DFT results

crystal	space group	case	theory	remark	result
ordered Hf₀.₅Zr₀.₅O₂	Pc, No. 7	Pt_{Hf} defect, net magnetization 1 μB (q = -1), 0 μB (q = -2), metastable geometry for q = -2	DD-r2SCAN	one vibration describes it poorly; such values missed their lab check	Huang–Rhys factor on the q = -1 potential energy surface, starting from the q = -2 structure 42; effective phonon energy at charge -1, -1/-2 configuration coordinate 29 meV; Huang–Rhys factor on the q = -2 potential energy surface, starting from the q = -1 structure 44; effective phonon energy at charge -2, -1/-2 configuration coordinate 30 meV; emission linewidth at 0 K for electron capture by the -1 charge state 0.53 eV
H₃PO₄-mediated hydrolytic cleavage of the Si–F bond of Si(OH)₃-F in water	-	associative pathway, 3 additional explicit waters, etchant concentration 1 mol/L	LC-ωPBE-D3(BJ)/SMD//B3LYP-D4	this method missed its lab check; the change with temperature is unreliable	common logarithm of the transition-state theory (TST) rate per bond per second in 1 molar etchant at 80 °C 0.2; common logarithm of the transition-state theory (TST) rate per bond per second in 1 molar etchant at 160 °C 0.5
gaseous AsCl(OEt)	-	name: chloro(ethoxo)arsenic	ωB97M-V//ωB97X-D3(BJ)	not checked against measurements	adiabatic electron affinity EA_ad 1.36 eV
gas-phase reaction Ta(NEtMe)5 + H2O → Ta(NEtMe)4(OH) + HNEtMe	-	-	r2SCAN-D4//PBE0-D3(BJ)	not checked against measurements; the reactants first form a complex; the barrier from the reactants' complex may be much higher	single-step enthalpy barrier at 298 K from separated reactants -15.4 kJ mol⁻¹
Σ29 (423)[11-2] symmetric tilt grain boundary in CsCl-type RhAl	-	-	RPBE	not checked against measurements	W_sep 2.50 J m-2
hydroxylated α-quartz SiO₂(0001) (9.7 geminal silanols/nm²)	-	etch step (*O)2SiF2 + HCl(g) + NH3(g) → (*O)SiClF2 + *OH + NH3(g) (HCl breaking the Si-O back bond, with NH3 as the proton's relay), 1.44 nm² slab model	r2SCAN+rVV10	-	theoretical Eg of the thin slab before reaction, surface states included 6.22 eV; theoretical Eg (thin slab with surface states, after the step, any gaseous product desorbed) 6.26 eV
baddeleyite-type hafnium dioxide	-	C_{O}–Fᵢ complex, charge 0, spin 1/2, on the O site with 3 Hf at a mean 2.08 Å, about C1 symmetry, nucleus: O with 4 Hf at 2.10 to 2.26 Å, 2.72 Å from the atom with the most spin	DD-PBE0 on HSE06 geometries	a lower, rearranged state exists	¹⁷O A_iso -16.4 MHz; uniaxial hyperfine constant b of the oxygen-17 nucleus (A∥ = a + 2b) -3.47 MHz; ¹⁷O NQCC -1.11 MHz; spin density integrated over the atom's Voronoi cell 0.026 electrons
pre-reactive complex for the protonolysis reaction TaI₅ + HCOOH → Ta(HCOO)I₄ + HI in the gas phase	-	singlet state	ωB97X-D3(BJ)	-	Ta-I bond length (bond that breaks during the reaction) 2.75 angstrom; Mayer bond index of the Ta-I bond that the reaction cleaves 0.95; H-O bond length (bond that breaks during the reaction) 0.99 angstrom; Mayer bond index of the H-O bond that the reaction cleaves 0.86; Ta-O bond distance (bond that forms during the reaction) 2.24 angstrom; Mayer bond order of the Ta–O bond formed in the reaction 0.36
zinc-blende GaAs	F-43m	vacancy of As next to a vacancy of Ga, charge +1, spin 1/2, about Cs symmetry, nucleus: Ga with 4 As at 2.41 to 2.51 Å, 4.6 Å from the atom with the most spin, mean of 2 alike	r2SCAN on HSE06 geometries	sensitive to the k-mesh; rough, as it's sensitive to the k-mesh; the isotropic part lacks core polarization; in a test radical the isotropic part was over 25% off the all-electron value	isotropic hf interaction constant a of ⁶⁹Ga -15.2 MHz; axial hyperfine coupling constant b of ⁶⁹Ga (with A∥ = a + 2b) -0.49 MHz
gas-phase reaction CH3CH(CH3)NCHCHNC(CH2)CH3 → CH3C(CH2)NCHCHNC(CH3)CH3 + H	-	-	rev-vdW-DF2//PBE0-D3(BJ)	not checked against measurements	ΔrH(298 K) 298.5 kJ mol⁻¹
gas-phase negative ion formation via e⁻ + IrO₂Cl → IrO₂⁻ + Cl	-	-	r2SCAN-D4//ωB97X-D3(BJ)	not checked against measurements	thermodynamic threshold energy at 0 K 0.27 eV
C	Fd-3m	vacancy of C, in its lowest form at each charge	hybrid DFT (HSE06)	the spin is unsure	CTL (+1/0) referenced to the valence band edge, cell volume changed hydrostatically by -1.5% 0.760 eV; CTL (+1/0) referenced to the valence band edge, cell volume changed hydrostatically by +1.5% 0.749 eV; Ev-referenced +1/0 charge-state transition energy at -2% biaxial strain in the (001) plane, most favourable orientation 0.602 eV; Ev-referenced +1/0 charge-state transition energy at +2% biaxial strain in the (001) plane, most favourable orientation 0.433 eV; (+1/0) charge transition level above the VBM at -1% strain under uniaxial stress along [110], most favorable defect orientation 0.705 eV; (+1/0) charge transition level above the VBM at +1% strain under uniaxial stress along [110], most favorable defect orientation 0.711 eV
HCOOH/θ-TaN(0001) with a full monolayer of NH on the next-layer N positions	-	molecular adsorption, coverage 1.12 nm⁻²	r2SCAN+rVV10	an idealized termination	q_ads (Bader, net) -0.05 e; ΔΦ_ads 0.24 eV
cubic boron nitride	-	Zn at the B position, charge -1, atom: N with 3 B at 1.50 Å and 1 Zn at 1.82 Å, 1.8 Å from the defect	PBEsol ΔSCF on r2SCAN geometries	such values missed their lab check	N 1s core-level binding energy shift from the defect-free crystal -1.69 eV
AlHI adsorbate on Al₃Ti(110), Al-terminated	-	-	RPBE//rev-vdW-DF2	the same calculation in rev-vdW-DF2 missed its lab check	E_f relative to Al(s) and HI(g) -1.53 eV
the reaction SiH4* → SiH3* + H* on Ni-terminated δ-Ni2Si(100) (axes b < a < c) precovered with 1.9 (EtCp) per nm²	-	1.57 nm² cell	harmonic transition-state theory on r2SCAN+rVV10//rev-vdW-DF2	the same calculation in rev-vdW-DF2 missed its lab check on clean surfaces' barriers	log₁₀(k_−1/s⁻¹), reverse step, per site with θ = 1 for each reacting adsorbate, T = 300 °C 13.1; log10 of the reactive uptake coefficient at 300 °C, excluding site blocking by the layer 0.0
H solute atom at the [001] symmetric tilt Σ5 (210) grain boundary in face-centred cubic Cu	-	Γ = 1/0.86 atoms/nm²	DFT (r2SCAN)	not checked against measurements	energy change on moving the solute from an interstitial site in bulk Cu to its most stable site on either fracture surface -0.71 eV
a-In–Ga–Zn–O with cation ratio In:Ga:Zn = 2:1:3	-	O atom (bonded to 2 In and 2 Zn at 2.02 to 2.22 Å), pristine, quenched model 1	r2SCAN with semicore states	such values missed their lab check; a learned potential made the glass	¹⁷O QCC (C_Q) 3.03 MHz
the aqueous cleavage of the Si-N bond of Si(NHSiH3)2(OH)-NHSiH3 (a cluster model of silicon nitride) by NH3	-	3 further explicit waters, etchant at 1 mol/L, an alternative to the lowest path found, associative path	LC-ωPBE-D3(BJ)/SMD//B3LYP-D4	this method missed its lab check; ωB97M-V's Si-N barriers are far below those from measured etch rates	Gibbs free energy of activation ΔG‡ at 25 °C for the greatest climb from the reactants or any previously reached minimum 100.8 kJ mol⁻¹
anion-doped polar o-HfO₂ with 3.12% of the anion sites occupied by N and 1.56% of the O sites vacant as charge compensation	-	unstressed, Hf₃₂O₆₁N₂ simulation cell, uniform polarization switching through a tetragonal intermediate structure	r2SCAN+rVV10	not checked against measurements	polarisation switching barrier 70.9 meV per formula unit; reaction energy of polarization switching, E_final − E_initial, without dopant rearrangement 14.9 meV per formula unit; Ps along c (ΔP/2) 50.0 μC/cm²
surface reaction SiI₃CH₃(a) → SiI₂CH₃(a) + I(a) on the Si termination of TiSi(210) (unit cell axes b < c < a)	-	-	harmonic transition-state theory on RPBE//rev-vdW-DF2	the saddle is mainly another motion than the bond's breaking	log₁₀(k_−1/s⁻¹), reverse step, per site with θ = 1 for each reacting adsorbate, T = 300 °C 4.9; log10 γ at 300 °C, γ = reaction probability per gas-surface collision -2.5
interstitial O in amorphous In-Zn-O with an In/Zn atomic ratio of 1/2	-	at a site where it rests at charge 0 as a peroxide ion, with O bonded to Zn at 1.97 Å, Zn at 2.08 Å, and O bonded to In at 2.13 Å, In at 2.23 Å, Zn at 2.42 Å	DFT (r2SCAN)	a learned potential made the glass; not checked against measurements, and a related check on crystals missed; a single hole may be bound too weakly; one site in one model	charge-state transition level (0/−) under the CBM 0.26 eV; charge-state transition level (−/2−) under the CBM 0.27 eV; charge-state transition level (0/−) referenced to the VBM 0.71 eV; charge-state transition level (−/2−) referenced to the VBM 0.70 eV
an As dangling bond (backed by one As, one Ga and one In) near the interface of Al2O3 on As-terminated In0.5Ga0.5As(001)	-	1.4 Å into the In0.5Ga0.5As from interface 2, the lower As-terminated (001) face of In0.5Ga0.5As against Al2O3, total charge +1, reaction: As-H + H in a bond of the channel → bare As + H2	HISS	one path at one site in one model; the bonds that change differ from those named; an end point may not be fully relaxed; the path dips below its end; the reactants have a lower arrangement; the products have a lower arrangement; not checked against measurements	ΔE_rxn 0.83 eV
reaction WO₂Cl₂* + Zn* → WO₂Cl* + ZnCl* on the W(110) surface	-	-	harmonic transition-state theory on RPBE//rev-vdW-DF2	only an estimate, as no saddle converged	log₁₀(k_−1/s⁻¹), reverse step, per site with θ = 1 for each reacting adsorbate, T = 300 °C 7.9
formation of IrH₂(CH₂CHCH₂)(CO)₂ from Ir(CH₂CHCH₂)(CO)₂ and H₂ by gas-phase oxidative addition	-	-	ωB97M-V//ωB97X-D3(BJ)	this method missed its lab check on transition metals' reaction enthalpies	ΔrH(298 K) -42.3 kJ mol⁻¹; Gibbs free energy of reaction at 100 °C and 1 bar 2.0 kJ mol⁻¹; Gibbs free energy of reaction at 200 °C and 1 bar 14.2 kJ mol⁻¹; Gibbs free energy of reaction at 300 °C and 1 bar 26.5 kJ mol⁻¹; Gibbs free energy of reaction at 400 °C and 1 bar 38.9 kJ mol⁻¹
a-In–Ga–Zn–O with cation ratio In:Ga:Zn = 5:1:3	-	Ga atom (neighbours O at 1.89, 1.91, 2.00 and 2.03 Å; H at 1.73 Å; nearest metal In at 3.08 Å; 1.73 Å from the defect) at an O vacancy holding two H (charge +2; as one H on metal and a hydroxyl; the missing O was bonded to 3 In and 1 Ga; nearest metals Ga at 1.8 Å, In at 2.3 Å, In at 2.3 Å, In at 2.3 Å and In at 3.5 Å)	LAK ΔSCF on r2SCAN geometries	not checked against measurements; a learned potential made the glass; without the cell's charged background, about 0.2 eV higher per unit of positive charge	Ga 2p chemical shift in binding energy, referenced to the average of all Ga sites in the defect-free film 0.42 eV
W(CO)₆ on bare C-type (bixbyite) In₂O₃(111)	-	molecular adsorption, coverage 0.56 nm⁻²	r2SCAN+rVV10	the gap nearly closes, so it's sensitive to the cell and method; a bond of the surface opens	distortion energy of the surface on adsorption 1.66 eV; adsorbate distortion energy 2.23 eV; adsorbate-surface interaction energy E_int at the adsorbed geometry -5.03 eV; nonlocal dispersion contribution to the adsorption energy -0.56 eV
CdMe2 adsorbed on hydroxylated α-Al2O3(0001), with 15.3 bridging OH per nm²	-	molecular adsorption, coverage 0.73 nm⁻²	RPBE-D3//r2SCAN+rVV10	not checked against measurements	ΔE_ads (negative means binding) -0.73 eV
polar o-HfO₂ with 18.8% of the cations replaced by Ce	-	stress-free, one Hf₂₆Ce₆O₆₄ SQS, homogeneous ferroelectric reversal, oxygen shifting across the cation planes via the Pbcm phase	DFT (LDA)	the same calculation in r2SCAN+rVV10 missed its lab check; real films switch at far lower fields	forward-switching intrinsic Ec, from the steepest gradient of the energy–polarization path 16.3 MV/cm; intrinsic coercive field from the maximum slope of the switching path, backward 15.4 MV/cm
SiH₄ adsorbed on the Si-terminated (112) surface of tetragonal MoSi₂	-	-	rev-vdW-DF2	this method missed its lab check on binding energies	G_ads (harmonic), 10 Pa, 200 °C 0.69 eV; G_ads (harmonic), 10 Pa, 300 °C 0.86 eV; G_ads (harmonic), 10 Pa, 400 °C 1.04 eV
isolated TiO₂(001) slab of 6 cation layers cleaved from bulk anatase (I41/amd)	-	in-plane lattice constants optimized, areas taken before relaxation, unpassivated	r2SCAN+rVV10	not checked against measurements; the k-mesh can miss a band edge	mean electron affinity χ of the two faces, referenced to the bulk conduction band minimum 4.93 eV
amorphous form of Ga₂O₃	-	O atom (neighbours Ga at 1.87 Å (which has 4 O), Ga at 1.88 Å (4 O), Ga at 1.92 Å (4 O); 3.11 Å from the defect) at an O vacancy holding one H (charge +1; as H on metal; the missing O was bonded to 3 Ga; nearest metals Ga at 1.9 Å, Ga at 2.2 Å, Ga at 2.3 Å, Ga at 3.3 Å and Ga at 3.7 Å)	HSE06 on r2SCAN geometries	such values missed their lab check; a learned potential made the glass	¹⁷O QCC (C_Q) 5.34 MHz; electric field gradient asymmetry parameter 0.48